Simulation summary

K2Li2ThS4 in C2/m, monoclinic was studied in DFT (r2SCAN), where its nearest neighbours (Li–S) equals 2.45 Å, its nearest neighbours (Th–S) equals 2.79 Å and its nearest neighbours (K–S) equals 3.29 Å.
Fe3AuO in Cmcm, orthorhombic was studied in DFT (r2SCAN), where its field gradient Vzz (O) equals 2.98 ×10²¹ V/m², its field gradient's asymmetry (O) equals 0.45, its quadrupole coupling size (O) equals 1.84 MHz and its highest NQR line (O) equals 0.533 MHz.
Within DFT (r2SCAN), CaY in P-3m1 is found to have a reflectance (450 nm) of 58 %, a reflectance (550 nm) of 57 %, a reflectance (633 nm) of 57 % and a reflectance (650 nm) of 58 %.
Within DFT (r2SCAN), ScAgIn in P6_3/mmc, hexagonal is found to have an interband ε2 (0.5 eV) of 17, an interband ε2 (0.75 eV) of 6.1, an interband ε2 (1 eV) of 13, an interband ε2 (1.25 eV) of 17, an interband ε2 (1.5 eV) of 32 and an interband ε2 (2 eV) of 12.